Calculated properties

| compound | symmetry | case | method | result |
|---|---|---|---|---|
| Cu2Sn2O5 | P4/mmm | - | r2SCAN+rVV10 | volume 14.6 Å³ per atom |
| rhombohedral KSr7Ta2V6O24 | R-3m | double counting: following, bands: r2scan, kelvin: 600 | r2SCAN+DMFT at 600 K, paramagnetic | PM-state E_gap (DMFT) 0.0 eV; largest long-time local moment (z component, paramagnetic DMFT) 0.62 μ_B; maximum instantaneous local moment along a single axis (DMFT) 1.60 μ_B |